{"formula": "a-InZnO (In:Zn = 1:1)", "case": "O atom (bonded to 3 In and 1 Zn; 3.03 Å from the defect) at an O vacancy holding one H (charge +1; as H on metal; the missing O was bonded to 1 In and 3 Zn; nearest metals Zn at 1.9 Å, Zn at 2.0 Å, Zn at 2.1 Å, Zn at 2.7 Å and In at 3.0 Å)", "xc": "HSE06 on r2SCAN geometries", "remark": "such values missed their lab check; a learned potential made the glass; includes a lasting rearrangement of the glass", "NQCC C_Q for ¹⁷O [MHz]": 3.11}